Simulation summary

| Compound | System | Method | Remark | Result |
|---|---|---|---|---|
| H-covered Si(001)-(2×1) with rebonded SB step edges, apart from the reacting sites | reaction PH3(g) → PH2* + H* (dissociative adsorption) at the two atoms of the upper terrace's last dimer (bare Si and bare Si), 4.73 nm² surface cell | HSE06-D3(BJ)//r2SCAN+rVV10 with a ωB97M-V cluster correction | r2SCAN+rVV10 missed its lab check on barriers | activation barrier relative to the adsorbed state 0.78 eV; apparent activation energy (TS relative to the separated reactants) -0.16 eV; ΔE‡_rev 2.29 eV |
| α-quartz SiO2(10-10) with 7.6 vicinal silanols per nm² | etch step (*O)3Si(OH) + HF(g) → (*O)3SiF + H2O(g) (HF replacing OH), 1.31 nm² cell | HSE06-D3(BJ)//r2SCAN+rVV10 with a CCSD(T) cluster correction | r2SCAN+rVV10 missed its lab check on barriers | activation barrier relative to the adsorbed reactants 1.41 eV; E(TS) − E(separated reactants) 0.83 eV; E<sub>a</sub>,rev (from adsorbed products) 1.56 eV |